First-principles data

According to DFT-r2SCAN, the F-43m InSb host with tin incorporated at 6.25% of the indium lattice positions (9.0×10²⁰ cm⁻³) (periodic array of neutral dopants, at the undoped r2SCAN+rVV10 lattice, no spin-orbit coupling) (remark: the same calculation in HSE06 missed its lab check; the mass is rough, as the band is strongly mixed; the sampled k-points may miss some valleys) has an optical effective mass of electrons m*_opt of 0.206 m₀ and an intraband plasma frequency of 2.46 eV.
According to DFT-PBEsol, the band of the C-C stretch of CH bonded to two C and Ru (the 2nd highest in wavenumber of 4 such; one mode per cell) at the reacting site after the step aniline → NHPh* + H* (aniline dissociates at a bond to H) on bare Ru(0001) surface (1.0 nm² cell) (remark: not checked against measurements; the product may have lower forms) has an IR intensity per cell with the field normal to the surface of 0.3 km/mol.
At the DFT-HSE06 level, Ge on Zr's site next to Ti on Zr's site in monoclinic ZrO2 [P21/c] (charge +1, spin 1/2, about C1 symmetry, nucleus: Zr with 7 O at 2.02 to 2.32 Å, 2.23 Å from the atom with the most spin) (remark: a lower, rearranged state exists; the isotropic part lacks core polarization) shows a ⁹¹Zr dipolar hyperfine term T (A∥ = a_iso + 2T) of -0.75 MHz.
According to LAK + Landauer transport, the WC (33-62) twin boundary (remark: the same calculation in r2SCAN missed its lab check on pure metals' clean boundaries) has an ASR (area-specific resistance) of 17.3 fΩ m², a mean electron reflection probability of 78.2 % and a Landauer conductance per unit cross-sectional area of 0.04505 ×10¹⁵ S/m².
At the DFT-r2SCAN level, Mo on Nb's site in Nb4N3 [I4/mmm] (the lowest of the inequivalent sites) shows a Bader charge on Mo of 0.80 e, a local magnetic moment on Mo of 0 μ_B, a relaxation volume ΔV_rel of -2.0 Å³ and a d_min(Mo-N) of 2.14 Å.
At the RPBE//rev-vdW-DF2 level, HCO at Al-terminated ZrAl3(110) (D0₂₃ phase) (remark: the same calculation in rev-vdW-DF2 missed its lab check) shows an energy of formation from CH4(g), H2O(g) and H2(g) of 1.86 eV.
At the B3LYP-D4/C-PCM level, Si–N bond cleavage by aqueous HF2⁻ in the silicon nitride cluster model SiF3-N(SiH3)2 (1 further explicit water, etchant at 1 mol/L, associative path) (remark: this method missed its lab check; with so few waters the barrier may be far off; ωB97M-V's Si-N barriers are far below those from measured etch rates) shows a Gibbs free energy at 25 °C of the upper point relative to the lower point (points taken from the ωB97M-V barrier) of 53.0 kJ mol⁻¹.
According to r²SCAN+rVV10, initially bare GaN(10-10), after adsorbing 2.0 HBr per nm² (0.99 nm² cell) has an avg. Bader partial charge, added H on 1 N of 0.40 e and a mean length of the H-N bonds formed by added H with N coordination number 1 of 1.024 Å.
According to DFT-r2SCAN, brittle cleavage parallel to the (111) crystallographic plane of cubic MgO [Fm-3m] (cut between atomic planes 1.21 Å apart, with O outermost on one side and Mg on the other) (remark: not checked against measurements; may depend on the slab's thickness) has a relaxed work of separation W_sep in the 1×1 surface cell (both surfaces combined) of 11.73 J/m2, a sum of the unrelaxed surface energies of the two cleavage faces (γ_1 + γ_2) of 12.51 J/m2 and an ideal work of separation per severed bond (no relaxation) of 1.98 eV.
According to PBEsol ΔSCF on r²SCAN+rVV10 geometries, a Cl atom (bonded to S, and to Hf of the surface) of intact adsorbed SOCl2 on (-111)-oriented monoclinic HfO2 after surface hydroxylation (2.3 × 10¹⁴ terminal and 2.3 × 10¹⁴ bridging OH groups/cm²) (coverage 0.76 per nm²) (remark: not checked against measurements; partly dissociated, with a bond stretched by over 18%; at best metastable, as a reacted form is lower) has a Cl 2p3/2 core-electron binding energy shift (ΔCEBE) relative to Cl bound to S in an isolated SOCl2 molecule of -3.00 eV.
At the rev-vdW-DF2 level, a cluster of 3 Ni atoms on a 4H-SiC(0001) surface whose top-layer Si atoms are each terminated by a single H (lowest form found, including any reaction with the surface) (remark: the same calculation in r2SCAN+rVV10 missed its lab check; it reacts with the surface, and a lower structure may well be missing; the program warned about an electronic state) shows a per-atom atomization energy of the supported cluster, to free atoms and the bare surface of 3.42 eV.
According to HSE06 on r²SCAN geometries, an O atom (bonded to 1 In, 2 Ga and 1 Zn; 3.99 Å from the defect) at an O vacancy (charge 0; the missing O was bonded to 3 In and 1 Ga; nearest metals Ga at 1.6 Å, In at 1.8 Å, In at 2.6 Å, In at 2.7 Å and Ga at 3.2 Å) in amorphous oxide with a metal composition of In:Ga:Zn = 1:4:1 (remark: such values missed their lab check; a learned potential made the glass) has a ¹⁷O quadrupolar coupling constant C_Q of 2.65 MHz.
At the DFT-r2SCAN level, the 102 O atoms in amorphous oxide with a metal composition of In:Ga:Zn = 3:2:1 (defect-free, quenched sample 8) (remark: not checked against measurements; a learned potential made the glass) shows a mean initial-state 1s binding energy of the 7 O atoms bound to 3 In and 1 Zn minus that of all O atoms of 0.06 eV, an O 1s XPS binding energy shift from the all-O average (initial-state approximation, mean of the 9 sites coordinated to 4 In) of -0.08 eV, a mean initial-state 1s binding energy of the 13 O atoms bound to 1 In and 2 Ga minus that of all O atoms of 0.03 eV, an average initial-state O 1s binding energy shift of the 4 atoms coordinated by 1 In, 2 Ga and 1 Zn relative to the overall O average of 0.24 eV, an average initial-state O 1s binding energy shift of the 5 atoms coordinated by 1 In, 1 Ga and 1 Zn relative to the overall O average of -0.19 eV and an average initial-state O 1s binding energy shift of the 4 atoms coordinated by 1 In, 1 Ga and 2 Zn relative to the overall O average of 0.35 eV.
According to RPBE on r²SCAN geometries, Re migration by the vacancy mechanism in MoP [P-6m2] (on Mo's site, paired with a vacancy of Mo) (remark: not checked against measurements) has an impurity–vacancy binding energy (positive if attractive) of 0.11 eV.
At the HISS level, Si on Hf's site near the interface of Hf0.5Zr0.5O2/SiO2 on Si(001) (0.9 Å into the amorphous Hf0.5Zr0.5O2 from interface 2, the first interface of SiO2 with Hf0.5Zr0.5O2, at a site bonded to 6 O) (remark: one site in one model; shallow levels aren't counted) shows a defect charge stable across the Si bandgap of 0.00 e.
At the HSE06 ΔSCF on r²SCAN+rVV10 geometries level, an O atom (bonded to C and Al, and to Ti of the surface) of intact adsorbed AlMe2(OiPr) on clean anatase-TiO2(101) slab (coverage 0.86 per nm²) (remark: not checked against measurements) shows an O 1s core-level shift with respect to O bound to C and Al in gaseous dimethylaluminum isopropoxide of 0.06 eV.
At the DD-PBE0 on HSE06 geometries level, Ga_Hf-Y_Zr in ordered Hf0.5Zr0.5O2 [Pc] (polar orthorhombic phase, Hf and Zr in alternate (001) planes, charge -1, spin 1/2, about C1 symmetry) (remark: this charge is never the stable one) shows a net spin magnetization summed over all Ga sites of -0.01 electrons, a net spin magnetization summed over all Hf sites of -0.01 electrons, a net spin magnetization summed over all O sites of 1.03 electrons, a net spin magnetization summed over all Y sites of 0.00 electrons and a net spin magnetization summed over all Zr sites of -0.01 electrons.
At the DFT-r2SCAN level, W diffusing by the vacancy mechanism in cubic RhAl [Pm-3m] (on Al's site, paired with a vacancy of Al, rich limits set by the pure elements or spontaneous vacancies, ignoring other compounds) (remark: this method missed its lab check; diffusion in real samples may be far faster) shows an E_a for diffusion, equilibrium c_v, Rh-rich of 3.23 eV and an E_a for diffusion, equilibrium c_v, Al-rich of 5.01 eV.
According to r²SCAN+rVV10, the reaction Fe* + en(g) → Fe(en)* (en = ethylenediamine) at a top Fe atom (originally bonded to 5 Cl) on (10-14) facet of FeCl2 (1.50 nm² cell) (remark: not checked against measurements) has a ligand-uptake reaction energy of -1.86 eV.
According to HSEsol, Ca_La-F_O in rhombohedral LaAlO3 (in its lowest form at each charge) (remark: not checked against measurements) has an ε(+1/0) − E_v of 0.10 eV.
According to DFT-r2SCAN, interstitial O near the interface of Al2O3 on GaN(0001) (3.8 Å into the amorphous Al2O3 from interface 1, the Ga face, (0001), of GaN against Al2O3, bonded to 2 Al + 1 O at charge 0, bonded to 3 Al at charge -2, Fermi level at the VBM of GaN, against O2 molecules) (remark: one site in one model; not checked against measurements) has a formation energy of the defect with charge q = 0 of 0.50 eV, a formation energy of the defect with charge q = -1 of 1.07 eV and a formation energy of the defect with charge q = -2 of 1.53 eV.
At the HISS level, Mg_In near the a-HfO2/a-In3GaZn2O8 interface (1.1 Å into the amorphous In3GaZn2O8 from interface 2, at a site bonded to 6 O, Fermi level at the VBM of amorphous In3GaZn2O8, against hcp Mg and tetragonal In) (remark: one site in one model; a hybrid's energy for a metal is a doubtful reference; not checked against measurements) shows a formation energy of the defect with charge q = -1 of 0.98 eV.
At the r²SCAN ΔSCF level, an O atom (bonded to 1 B at 1.39 Å, 1 Si at 1.64 Å and 1 Mo at 2.38 Å; bonded to the added B; 2.3 Å into the amorphous SiO2 from the electrode's outer plane) at interstitial B (1.7 Å into the amorphous SiO2 from the electrode's outer plane) in a stack of amorphous SiO2 film with Mo(110) top and bottom electrodes and 1.8 × 10¹⁴ cm⁻² of extra oxygen (remark: atoms' shifts narrowly missed their lab check; one small model of the interface; the stack has a lower, rebuilt form; includes a wider rearrangement of the stack) shows an O 1s chemical shift relative to the same atom in the absence of the defect of 2.02 eV.
According to ωB97X-D3(BJ), the gas-phase formation of Y(HCOO)Cl2 and HCl from YCl3 and HCOOH by protonolysis has a r(Y–Cl) of the reacting bond in the first reactant of 2.43 Å, a MBO of the reacting Y–Cl bond in reactant 1 of 1.02, an atomic charge of Y in the first reactant from Hirshfeld population analysis of 0.87 e, a reacting H-O bond distance in reactant 2 of 0.97 Å and a second-reactant Mayer bond order for the H–O bond that undergoes reaction of 0.95.
At the r²SCAN+rVV10 level, the band of the Mo-O stretch of O bonded to C and three Mo (mixed with the skeletal bend at Mo bonded to 10 Mo and O; the lower in wavenumber of 2 such; one mode per cell) at the reacting site before the step OMe* + H* → MeOH (earlier: MeOH dissociates at a bond to H) on bare Mo(110) surface (1.1 nm² cell) shows a ⟨d⟩ of the stretching bonds of 2.218 Å, a longitudinal Cartesian force constant between the bonded atoms of 4.2 eV/Å² and a contrib. of named motion to band of 51 %.
According to PBEsol on rescaled r²SCAN geometries, interstitial Br (Br_i) diffusion in orthorhombic NiSi [Pnma] (at rest Br takes a site of Si and pushes that atom out) (remark: not checked against measurements; the small cell strains the interstitial, raising its energy; the small cell strains the saddle, raising its energy; reaching this path from the most stable site may cost more) has a [010] migration barrier ΔE_mig without zero-point vibrational energy (ZPVE) of 2.06 eV and an E_m along [010] (incl. r2SCAN ZPE) of 2.06 eV.
At the DFT-r2SCAN level, an O atom (bonded to 2 In and 1 Ga; 2.40 Å from the defect) at an O vacancy with one H 3.9 Å away (charge -1; as H on metal; the missing O was bonded to 1 In, 2 Ga and 1 Zn; the metals nearest to the vacant site are Ga at 1.8 Å, In at 2.0 Å, In at 2.2 Å, Zn at 2.5 Å and In at 3.2 Å) in amorphous oxide with a metal composition of In:Ga:Zn = 1:2:1 (remark: not checked against measurements; a learned potential made the glass; the structure isn't a minimum in HSE06; metals trap two of the electrons, and in HSE06 such forms are almost never as stable as charge +1; without the cell's charged background, about 0.2 eV higher per unit of positive charge; with the core hole its sign may differ) shows an initial-state contribution to the O 1s binding energy shift from the average over O atoms in the defect-free film of -0.65 eV and an initial-state contribution to the O 1s binding energy shift, referenced to the same atom with no defect present of -0.27 eV.
According to DFT-r2SCAN, an isolated 1.87 nm thick (110) slab of cubic TaN [Fm-3m] (12 atomic layers, 300 K, current along [1-10]) (remark: not checked against measurements; magnetic here, unlike the bulk, perhaps spuriously) has a ballistic conductance per unit width G/W of 12.1 G₀/nm, a ballistic conductance normalised to cross-sectional area of 0.501 ×10¹⁵ S/m², a Sharvin conductance per unit area relative to the bulk value of 0.304, a ratio of electrical conductivity to that of the bulk for a common constant relaxation time of 0.172 and a relative contribution of the majority spin channel to the total ballistic conductance of 51 %.
According to DFT-HSE06, the point defect Pd_i in GaP (remark: a lower state may be missing; a further charge may be stable; a charge may not be stable; this method missed its lab check) has a highest stable charge q of 1 e and a lower end of the stable charge-state range of 0.00 e.
According to HSE06 on r²SCAN geometries, an O atom (bonded to 1 In and 2 Ga; 2.65 Å from the defect) at an O vacancy holding two H (charge 0; as two H on metals; the missing O was bonded to 3 Ga; nearest metals Ga at 1.9 Å, Ga at 2.3 Å, Ga at 2.7 Å, Ga at 3.0 Å and Ga at 3.3 Å) in amorphous indium-gallium oxide (1:2 In:Ga) (remark: such values missed their lab check; a learned potential made the glass; includes a lasting rearrangement of the glass) has a ¹⁷O quadrupolar coupling constant C_Q of 5.92 MHz.
At the DFT-r2SCAN level, the V_C–Cl complex in hexagonal Ti2AlC [P6_3/mmc] (Cl next to 6 Ti) (remark: not checked against measurements) shows an interstitial Cl–vacancy binding energy without zero-point correction (positive = attractive) of 2.43 eV and an interstitial Cl–vacancy binding energy including zero-point energy (positive = attractive) of 2.41 eV.
According to PBEsol ΔSCF on r²SCAN+rVV10 geometries, a Cl atom (bonded to Ta; Cl-Ta 2.30 Å) of intact adsorbed TaCl5 on clean β-Si3N4(0001) slab (coverage 0.67 per nm²) (remark: not checked against measurements; the surface is metastable, as it has a lower form; partly dissociated, with a bond stretched by over 18%; less sure, as electrons probably drifted into a level that the hole pulls down) has a Cl 2p3/2 core-electron binding-energy shift relative to molecular TaCl5 in the gas phase, Cl bound to Ta, mean over 5 atoms of -0.90 eV.